Computed values

Compound & Space group & Theory & Energy separation between the spin-up and spin-down valence band maxima [eV] & Spin splitting between the conduction band edges [eV] \\
\hline
LuUF6 & Fm-3m & r²SCAN+U & 4.88 & 0.13 \\
Cs3CeY2Se6 & C2/m & r²SCAN+rVV10 & 1.44 & 0.05 \\
TlMnVF$_6$ & C2 & r²SCAN+U & 1.90 & 1.30 \\
KCaNpBr6 & P-31c & r²SCAN+U & 1.48 & 0.85 \\